| Compound | Space group | Theory | Result |
|---|---|---|---|
| CrAsO4 | P21/c | GGA-PBE | modulus of rigidity (G) 118 GPa; elastic modulus 296 GPa |
| Tl2InNbTe4 | I-42m | r2SCAN+rVV10 | E_f -0.34 eV per atom |